DFT results

ScHfCo2 in P4/mmm was studied in PBEsol, where its net magnetic moment μ equals 0.27 μB per atom.

Within PBEsol, the (100) facet of SrRuFeGe2 in I-4m2 (8.2 Å film) is found to have a workfunction of 3.97 eV.

Within LDA, the (11-20) surface of KScSeTe in R3m (6.1 Å film) is found to have a calculated energy gap of 0.94 eV.

Within r²SCAN, Fe replacing Pt in L12 PtNi3 (1 in 8) is found to have a density of states within about 0.4 eV of the Fermi energy of 1.018 states/eV per atom, a spin polarization ratio near the Fermi energy of -67.90 %, a net spin magnetisation per cell of 24.6 μ_B and a maximum local spin moment of 3.232 μ_B.

Within PBE0, Cl replacing S (next to 4 Zn) in MgZn2S3 in P31m (1 in 18) is found to have a calculated largest E_g near the Fermi energy of 3.180 eV, a net spin magnetisation per cell of 1 μ_B and a maximum local spin moment of 0.024 μ_B.

The (010) facet of SrS2 in C2/c (9.0 Å film) was studied in r2SCAN+rVV10, where its ionization potential (IP) equals 4.66 eV.

Zr4RuAlC2 in P-6m2 was studied in PBEsol (remark: without LO-TO splitting), where its maximum zone-center phonon frequency (no LO-TO splitting) equals 558 cm-1.

Nb replacing Ti in TiIrCo4 in F-43m (25% Nb) was studied in PBEsol, where its density of states within about 0.4 eV of the Fermi energy equals 1.287 states/eV per atom, its spin polarization ratio near the Fermi energy equals -50.14 %, its net spin magnetisation per cell equals 23.18 μ_B and its maximum local spin moment equals 1.493 μ_B.

Within BEEF-vdW, a neutral Al vacancy (site 2 of 4) in GaAl4P2As3 in Imm2 (30-atom cell) (remark: doubtful: the moment doesn't fit the electron count, so bands are partly filled on this k-mesh) is found to have a net spin magnetisation per cell of 1.265 μ_B and a maximum local spin moment of 0.175 μ_B.

A neutral Ru-site vacancy (next to 6 Ru and 8 Ta) in Ta2Ru3 in I4/mmm (25-atom cell) was studied in r²SCAN, where its density of states within about 0.4 eV of the Fermi energy equals 0.572 states/eV per atom.

Sc5CuSe5S3 in Cm was studied in HSE06, where its ΔH_f equals -1.81 eV atom⁻¹.

The (110) surface of K5HBr4 in I4/mmm (13.0 Å film) was studied in PBEsol, where its E_surf equals 0.10 J m⁻².